Calculated properties

* PF3 adsorbed on N-precovered Rh(111) with 6.0 N atoms per nm², 1.01 nm² cell: rev-vdW-DF2 (remark: the layer rearranges into a lower form than its reference) shortest interfacial P–Rh bond, adsorbate P to surface Rh 2.17 angstrom, length of the F–P bond in the adsorbed state 1.57 angstrom